First-principles data

r2SCAN gives GdFeCoSi₂ in I4̄m2, tetragonal a bulk resistivity times mean free path along the axis where the product is largest of 17.5 ×10⁻¹⁶ Ω m² and a transport spin polarization of 2 %.
r2SCAN predicts that La₆CoPd₃ in P2₁/c, monoclinic has a bulk resistivity times mean free path along the axis where the product is largest of 38.4 ×10⁻¹⁶ Ω m².